First-principles data

initially clean Al(100) after adsorption of 3.1 Br atoms per nm², 1.27 nm² cell / r²SCAN+rVV10 (remark: a rebuilt layer, which a real surface needn't reach; from a provisional projection) / average back-bond ICOHP to Al before surface modification (bonds that stay intact, surface Al that receives 1 added Br): -2.01 eV / final-state average ICOHP of the unbroken back bonds to Al of surface Al atoms having 1 added Br neighbours: -2.03 eV